crystal & symmetry & theory & result \\
\hline
RhPtCu$_2$Te$_8$ & C2/m & DFT (r2SCAN) & average distance from Pt to its 6 nearest neighbors 2.707 angstrom; average distance from Rh to its 6 nearest neighbors 2.658 angstrom \\
PtGe$_3$Se$_4$Te$_4$ & Cm & rVV10 & average distance from Pt to its 6 nearest neighbors 2.695 angstrom; average distance from Ge to its 6 nearest neighbors 2.844 angstrom \\